Simulation summary

| Formula | Symmetry | System | Theory | Remark | Result |
|---|---|---|---|---|---|
| ordered PuSe$_{0.25}$S$_{0.75}$ | No. 221 | - | GGA-PBEsol | - | N(E) within ~0.4 eV of E$_F$ 2.849 states/eV per atom; spin polarization ratio near the Fermi energy 88.60 %; Voigt–Reuss–Hill shear modulus 47.68 GPa; VRH-averaged elastic modulus E 120.6 GPa; highest phonon frequency at q = 0 for the cell used in the calculation 251.3 cm-1; highest spin magnetic moment among all atomic sites 4.888 μ_B |
| Ga$_4$Al$_2$N$_3$As$_3$ | No. 146 | - | GGA-PBEsol | - | N(E) within ~0.4 eV of E$_F$ 0.177 states/eV per atom |
| TaRuNi4 | F-43m | neutral Ru-on-Ta antisite, 24-atom cell | GAM | - | N(E) within ~0.4 eV of E$_F$ 1.260 states/eV per atom; spin polarization ratio near the Fermi energy -35.55 %; total spin moment per cell 9.877 μ_B; highest spin magnetic moment among all atomic sites 0.743 μ_B |
| YbNi$_2$Si$_2$ | No. 69 | - | HSEsol | - | N(E) within ~0.4 eV of E$_F$ 0.521 states/eV per atom |
| Cu$_3$SbTe$_4$ | No. 42 | - | GGA-PBEsol | - | N(E) within ~0.4 eV of E$_F$ 0.391 states/eV per atom |
| Ru4Rh | P-3m1 | Pt substituting for Ru (site 1 of 4), 4.17% Pt | HISS | - | N(E) within ~0.4 eV of E$_F$ 0.683 states/eV per atom |
| Zr5Pb3O | P63/mcm | N substituting for O, 1 in 4 | HSE | - | N(E) within ~0.4 eV of E$_F$ 0.430 states/eV per atom |
| Sr$_3$Zn$_2$Ga | No. 164 | - | r²SCAN | - | N(E) within ~0.4 eV of E$_F$ 0.620 states/eV per atom |
| tetragonal Pt$_3$Al | No. 127 | ruthenium dopant on a platinum site (site 1 of 3), 1 out of 24 | r²SCAN+rVV10 | - | N(E) within ~0.4 eV of E$_F$ 0.576 states/eV per atom |
| Ba$_2$AuGa$_3$Ge$_4$ | No. 115 | - | HSEsol | - | N(E) within ~0.4 eV of E$_F$ 0.279 states/eV per atom |
| PtPdNi$_2$Ge$_4$ | No. 6 | gallium dopant on a platinum site, 1 out of 4 | rev-vdW-DF2 | - | N(E) within ~0.4 eV of E$_F$ 0.365 states/eV per atom |
| YNi$_5$B$_2$ | No. 71 | hafnium dopant on an yttrium site, 1 out of 4 | r²SCAN | - | N(E) within ~0.4 eV of E$_F$ 0.504 states/eV per atom |
| TiMn2Pt | P4/mmm | neutral H interstitial, 32-atom cell | r²SCAN+rVV10 | - | N(E) within ~0.4 eV of E$_F$ 0.848 states/eV per atom; spin polarization ratio near the Fermi energy 4.72 %; total spin moment per cell 2.038 μ_B; highest spin magnetic moment among all atomic sites 3.794 μ_B |
| ordered W$_{0.75}$Mo$_{0.25}$ | No. 139 | neutral tungsten vacancy defect (site 3 of 3), 32-atom supercell | LDA | - | N(E) within ~0.4 eV of E$_F$ 0.550 states/eV per atom |
| Co$_5$Ag$_3$ | No. 10 | neutral cobalt vacancy defect (site 2 of 3), 32-atom supercell | r²SCAN | - | N(E) within ~0.4 eV of E$_F$ 0.735 states/eV per atom; spin polarization ratio near the Fermi energy -65.25 %; total spin moment per cell 34.91 μ_B; highest spin magnetic moment among all atomic sites 1.993 μ_B |
| Sr2CaPt4Ga3 | P-4m2 | neutral Pt vacancy (site 1 of 3), 30-atom cell | HSE | - | N(E) within ~0.4 eV of E$_F$ 0.396 states/eV per atom |
| Y$_8$Ge$_5$Te | No. 82 | neutral tellurium interstitial, 28-atom supercell | GGA-PBEsol | - | N(E) within ~0.4 eV of E$_F$ 0.624 states/eV per atom |
| TaW$_2$Mo$_3$ | No. 123 | - | HISS | - | N(E) within ~0.4 eV of E$_F$ 0.353 states/eV per atom |
| Ba$_8$Rh$_3$Ag | No. 166 | neutral rhodium vacancy defect, 24-atom supercell | HSE | - | N(E) within ~0.4 eV of E$_F$ 0.579 states/eV per atom |
| NiCuAl$_4$ | No. 164 | neutral copper vacancy defect, 24-atom supercell | r²SCAN-L | - | N(E) within ~0.4 eV of E$_F$ 0.395 states/eV per atom |
| Ca$_2$Co$_4$Ga$_5$Ge | No. 8 | two solute atoms near each other | r²SCAN+rVV10 | - | N(E) within ~0.4 eV of E$_F$ 0.593 states/eV per atom; energy change ΔE on forming the pair from isolated defects -0.103 eV |
| γ-CuTi-type TiAg | - | magnesium dopant on a titanium site, 1 out of 16 | r²SCAN+SOC | - | N(E) within ~0.4 eV of E$_F$ 0.531 states/eV per atom |
| NbRhP | No. 62 | neutral phosphorus-on-niobium antisite defect, 24-atom supercell | HSEsol | - | N(E) within ~0.4 eV of E$_F$ 0.372 states/eV per atom |
| Mg$_3$Pd | No. 185 | - | HSE03 | - | N(E) within ~0.4 eV of E$_F$ 0.385 states/eV per atom |
| ordered LaPt$_2$Ga$_{1.5}$Al$_{0.5}$ | No. 115 | neutral platinum-on-gallium antisite defect (4-fold site), 30-atom supercell | HSE | - | N(E) within ~0.4 eV of E$_F$ 0.517 states/eV per atom |
| SrLa$_2$Ag | No. 99 | - | MGGAC | - | N(E) within ~0.4 eV of E$_F$ 1.166 states/eV per atom |
| ZrCoSi | No. 11 | arsenic dopant on a silicon site (next to 3 Co and 6 Zr), 1 out of 12 | GGA-PBEsol | doubtful: the average over energy may be far from the value at the Fermi level itself, and can even change the other way | N(E) within ~0.4 eV of E$_F$ 0.722 states/eV per atom |
| Sr$_4$SbP$_2$ | No. 122 | germanium dopant on an antimony site, 1 out of 4 | HSE | - | N(E) within ~0.4 eV of E$_F$ 0.493 states/eV per atom |
| Zr$_2$CuTe$_4$ | No. 141 | nickel dopant on a copper site, 1 out of 4 | r²SCAN+SOC | - | N(E) within ~0.4 eV of E$_F$ 0.488 states/eV per atom |
| Au2CuSn | R3m | Pd substituting for Au (10-fold site), 1 in 16 | SOGGA | - | N(E) within ~0.4 eV of E$_F$ 0.352 states/eV per atom |
| A15 Mo3Ge | Pm-3n | Cu substituting for Ge, 1 in 8 | OFR2 | - | N(E) within ~0.4 eV of E$_F$ 0.484 states/eV per atom |
| WPd$_6$Zn | No. 123 | neutral zinc vacancy defect, 32-atom supercell | HSE | - | N(E) within ~0.4 eV of E$_F$ 0.254 states/eV per atom |